First-principles data

According to HSE06, the (100) surface of In2PSb (C2) (4.4 Å film) has an ionization potential (IP) of 5.47 eV.
According to r2SCAN, a neutral Ni monovacancy (14-fold site) in YCo4Ni8 (C2/m, No. 12) (26-atom cell) has a density of electronic states g(E) within roughly 0.4 eV on either side of the Fermi level of 0.956 states/eV per atom, a spin polarization near the Fermi level of -66.11 %, a net spin magnetisation per cell of 23.61 μ_B and a largest on-site spin moment of 1.942 μ_B.
According to r2SCAN, a neutral He interstitial in cotunnite-type CaH2 (Pnma) (24-atom cell, Ca-rich) has an E_form of 1.40 eV.
According to HSE06, the (10-10) surface of Zr3IrRh2Zn3 (P-62m) (6.3 Å film) has an electron work function of 3.78 eV.
At the r2SCAN level, TiRu3P2(010) (Pmc2_1, No. 26) (6.8 Å film) shows an electron work function of 3.88 eV.
At the HISS+SOC level, BaIrGe(100) (P4/nmm, No. 129) (6.3 Å film) shows an electron work function of 2.44 eV.
At the r2SCAN+SOC level, Ni at the Rh position in Nb6WRh (I4/mmm, No. 139) (1 in 4) shows a density of electronic states g(E) within roughly 0.4 eV on either side of the Fermi level of 0.787 states/eV per atom.
According to GAM, Sn at the Sb position (site 5 of 5) in Ga7As2Sb5 (Cm, No. 8) (1 in 15) has a calculated energy of the lowest unoccupied state relative to the highest occupied state of 0.000 eV.
At the GAM level, Nb3Ni5Sb5 (C2) shows a calculated maximum gap around the Fermi energy of 0.373 eV and a calculated energy of the lowest unoccupied state relative to the highest occupied state of 0.373 eV.
According to PET-OMat-S (machine-learned potential), Pt substituting for Ir in Ti2Ir2Au (P4/mbm) (1 in 12) has a substitution energy E_sub of -0.34 eV.
At the r2SCAN+SOC level, HgTlCl(100) (P4/nmm, No. 129) (8.7 Å film) shows a γ_surf of 0.21 J m⁻².
At the HSE06 level, P-Ti3AlC shows a density of electronic states g(E) within roughly 0.4 eV on either side of the Fermi level of 0.447 states/eV per atom.
According to HSE06, Ru4SbAs3S4 (P1, No. 1) has a mean Sb–neighbor distance (4 nearest neighbors) of 2.481 Å.
According to r2SCAN+SOC, Ag2Cu3Al(110) (P2/m, No. 10) (9.4 Å film) has an electron work function of 4.52 eV.
At the r2SCAN level, YbPd2Si(010) (Pnma, No. 62) (10.3 Å film) shows a mean distance to the closest neighbouring atom of 2.530 Å, a slab thickness d between the centres of the outermost atoms of 9.388 Å and a separation of the closest pair of atoms of 2.377 Å.
According to r2SCAN, the (110) surface of Cs2CrF6 (Fm-3m) (12.6 Å film) (remark: doubtful: the reference from which the result counts may be unsound) has a γ_surf of 0.03 J m⁻².
According to SevenNet-0 (machine-learned potential), Hf at the Sc position (site 2 of 5) in Mg3Sc12Zr (P4/mmm, No. 123) (1 in 24) has a substitution energy E_sub of 0.07 eV.
At the PBEsol+DMFT level, SmCoSb2(100) (P4/nmm, No. 129) (4.3 Å film) shows a largest persistent d-electron local moment in the paramagnet of 0.297 μ_B, a largest unscreened (instantaneous) d-shell local moment of 1.427 μ_B and a mass enhancement m*/m of 1.335.
According to HSE06, MgTaVO6 (Cm) (remark: doubtful: it includes the strain energy of another functional's geometry) has a ΔE_mix vs. C2/m MgV2O6 and C2/m MgTa2O6 of 28.15 meV per atom.
At the PBEsol level, Pt at the Ni position in nickel tungstate (P2/c, No. 13) (1 in 4) (remark: doubtful: a missing or small moment may come from starting with too little spin, or none) shows a substitution energy E_sub of 2.22 eV.
At the HSE06 level, zinc tantalate(100) (P4_2/mnm, No. 136) (4.7 Å film) shows an ionization potential (IP) of 8.74 eV.
At the HSE06 level, As substituting for S in NaBaAgSnS4 (I-4) (25% As) shows a calculated maximum gap around the Fermi energy of 1.530 eV and a calculated energy of the lowest unoccupied state relative to the highest occupied state of 0.000 eV.
According to LDA, YGe2 (Fddd, No. 70) has a density of electronic states g(E) within roughly 0.4 eV on either side of the Fermi level of 0.359 states/eV per atom.
At the PBEsol level, the neutral H interstitial in Tl2HgSiTe4 (I-42m, No. 121) (32-atom cell) (remark: doubtful) shows a net spin magnetisation per cell of 0.410 μ_B and a largest on-site spin moment of 0.044 μ_B.
According to HSE06, Hf4Co2SnSb (P-1) (remark: doubtful: it includes the strain energy of another functional's geometry) has a heat of formation of -0.34 eV atom⁻¹.
According to MACE-MPA-0 (machine-learned potential), CoNi2Zn (R-3m, No. 166) (remark: without LO-TO splitting) has a maximum zone-center phonon frequency (no LO-TO splitting) of 265 cm-1.
According to rev-vdW-DF2, CuC4N6 (P4_2/mnm, No. 136) has a volume of 15.2 Å³/atom.
According to PBEsol, the (010) surface of Sr2CaAu (Pnma) (15.5 Å film) has an electron work function of 2.55 eV.
At the SOGGA11 level, CuGeF6 (P-1) shows a largest on-site spin moment of 0.764 μ_B.
According to HSE12, the neutral Cu interstitial in LaAuO3 (P2_1/m, No. 11) (30-atom cell) has a calculated maximum gap around the Fermi energy of 2.202 eV, a calculated energy of the lowest unoccupied state relative to the highest occupied state of 2.202 eV, a net spin magnetisation per cell of 1 μ_B and a largest on-site spin moment of 0.497 μ_B.
According to r2SCAN, Au5Ag4In2(010) (Pbam, No. 55) (9.3 Å film) has an electron work function of 4.46 eV.
At the PBEsol level, FeCoPt (I4mm) shows a lattice constant a of 2.680 Å, a lattice constant c of 10.40 Å, a density of 13.78 g/cc, a mean distance to the closest neighbouring atom of 2.496 Å and a separation of the closest pair of atoms of 2.427 Å.